DFT results

Compound  Space group  Case  Theory  Remark  Result
diamond cubic elemental silicon  Fd-3m  Se–vacancy pair (Va_Si–Se_Si), charge +1, spin 1/2, about Cs symmetry, nucleus: Si with 4 Si at 2.35 to 2.36 Å, 5.92 Å from the atom with the most spin, mean of 2 alike  PBEsol on HSE06 geometries  the isotropic part lacks core polarization  isotropic hyperfine constant a(²⁹Si) -12.0 MHz; axial component b of the ²⁹Si hyperfine tensor (A∥ = a + 2b) -1.97 MHz
polar orthorhombic (Pca21) HfO2 with Lu on 12.5% of the cation sites and Ta on 12.5% of the cation sites  -  stress-free, one quasi-random Hf24Lu4Ta4O64 cell  HSE06  not checked against measurements  a-axis length 5.253 Å; cell parameter b 5.042 Å; unit-cell parameter c 5.073 Å
PtSe2 on SnS2 (antiparallel heterobilayer, AbC AcB stacking)  -  sites lettered from the bottom, anions in capitals, strained to a common lattice  LDA  not checked against measurements  vdW gap d_vdW (atomic plane to atomic plane) 2.776 Å; electrostatic potential difference (vacuum above minus vacuum below) 141.1 mV; ω_shear (rigid layers) 19.8 cm-1; interlayer breathing frequency ωLB in the rigid-layer model 32.5 cm-1
m-HfO2 (-101) slab in vacuum (P21/c, 8 cation layers)  -  with 1 × (3 O replaced by 2 N) on each face per 35 Å² cell  HSE06 on r²SCAN+rVV10 geometries  not checked against measurements; the k-mesh can miss a band edge  electron affinity from the bulk CBM, averaged over both surfaces 2.05 eV
wurtzite Al0.75Sc0.25N with B on 12.5% of the cation sites  -  stress-free, one quasi-random Al30Sc12B6N48 cell, uniform polarization reversal through the layered hexagonal structure  r²SCAN+rVV10  not checked against measurements  polarization switching barrier 179.9 meV per formula unit; energy difference between the reversed and initial states at fixed dopant positions 16.7 meV per formula unit
intermetallic CuAl  C2/m  Cu self-interstitial, cell with β = 125°  PBEsol  the same calculation in r2SCAN missed its lab check on diffusion in compounds  activation energy for migration along [010] 1.34 eV; activation energy Q for diffusion ∥ b, defect formation energy plus migration barrier, stoichiometric compound at 300 °C 1.88 eV
F atom loss from gaseous SnFBr3 to form SnBr3  -  -  PBE0-D3(BJ)//ωB97X-D3(BJ)  not checked against measurements  bond strength (BDE, 0 K) 4.35 eV
amorphous InGaO_x (In/Ga = 1/5)  -  Ga atom (bonded to 4 O; 3.62 Å from the defect) at an O vacancy holding one H (charge -1; as H on metal; the missing O was bonded to 1 In and 2 Ga; nearest metals Ga at 1.9 Å, In at 2.0 Å, Ga at 2.4 Å, Ga at 3.4 Å and Ga at 3.6 Å)  r²SCAN  not checked against measurements; a learned potential made the glass; metals trap two of the electrons, and in HSE06 such forms are almost never as stable as charge +1; without the cell's charged background, about 0.2 eV higher per unit of positive charge; with the core hole its sign may differ  initial-state ΔBE(Ga 1s) vs. the Ga mean in the defect-free film 0.14 eV; initial-state ΔBE(Ga 1s) vs. the same atom without the defect -0.07 eV